DFT results

IrPd3Si4 (Pm)
functional: PBEsol
density of states within about 0.2 eV of the Fermi level: 0.222 states/eV per atom